{"formula": "orthorhombic Ag2S (disilver sulfide)", "sg": "Cmcm", "case": "started as Cmc21", "xc": "DFT-r2SCAN", "ΔE (vs. Cmcm phase) [meV per atom]": 0.32}